First-principles data

Within r2SCAN+D3(BJ)-ATM, the (1 1 0) tetragonal ordered Mg0.6Zn0.4O surface (I4/mmm) (8.5 Å film) is found to have an E_vac − E_VBM of 5.07 eV. Within PBE, a two-dimensional structure of ScSb3Te6 is found to have an E_vac − E_VBM of 5.18 eV. the (11-20) rhombohedral CdMnSe2 surface (R3m) (8.6 Å film) was studied in PW91, where its E_vac − E_VBM equals 4.89 eV. The (10-10) surface of wurtzite ZnTe (P63mc) (11.3 Å film) was studied in HSEsol, where its E_vac − E_VBM equals 5.80 eV. Experiment gives ZnTe (F-43m) an ionisation energy of 5.79 eV.